Calculated properties

According to MS1, Ba$_4$TiRu$_3$O$_{12}$ (R-3m) (pressurized to 2.5 GPa) has a maximum spin magnetic moment on a single atom of 1.116 μB.
According to AM05, Cs$_2$NaMnH$_6$ (P-3m1) (biaxially strained by -3% in the (0001) plane) has a maximum spin magnetic moment on a single atom of 1.577 μB, an E$_{strain}$ of 3.691 meV atom⁻¹ and a mean in-plane normal stress in the tension-positive convention of -1.038 GPa.
According to HSE06 hybrid DFT, AgNi2VS4 (P-42m) (+1% biaxial strain in the (001) plane) has a maximum spin magnetic moment on a single atom of 0.901 μB.
According to HSE06 hybrid DFT, EuAgTeF (P4/nmm) has a maximum spin magnetic moment on a single atom of 6.886 μB.